Computed values

With DFT-PBE, we obtain for C15 yttrium dialuminide (+0.5% biaxial strain in the (001) plane) (remark: without LO-TO splitting) a highest optical phonon frequency at Γ of 377 1/cm.
Calculations on TiHfCN in P4/mmm, #123 with PET-MAD-S 1.6 (machine-learned potential) (remark: without LO-TO splitting) yield a highest optical phonon frequency at Γ of 633 1/cm.